| Formula | Symmetry | Theory | Enthalpy of formation [eV/atom] |
|---|---|---|---|
| Pb3ZrTi2O9 | P-3m1 | MACE-MPA-0 (machine-learned potential) | -2.5 |